| Crystal | Symmetry | System | Method | Result | experiment |
|---|---|---|---|---|---|
| rock-salt scandium nitride | - | no spin | r²SCAN+rVV10 | mass density 4.33 g/cm³; atomisation energy per atom 6.76 eV per atom | ScN (NaCl type, Fm-3m): density = 4.34 g/cm³ (298 K); ScN (rock-salt, Fm-3m): cohesive energy = 6.7 eV per atom |
| Hg2Nb2O7 pyrochlore | - | - | r2SCAN | mass density 8.06 g/cm³; energy relative to competing phases -11 meV/atom; atomisation energy per atom 5.06 eV per atom | - |
| rhombohedral K2Ta15O32 | R-3 | - | r2SCAN | mass density 8.72 g/cm³; energy relative to competing phases -3 meV/atom; atomisation energy per atom 7.25 eV per atom; Fermi-level density of states 0.18 per eV per atom | - |
| Ir3Ge7-type molybdenum antimonide | - | no spin | r²SCAN+rVV10 | mass density 8.60 g/cm³; atomisation energy per atom 3.78 eV per atom; Fermi-level density of states 0.904 per eV per atom | - |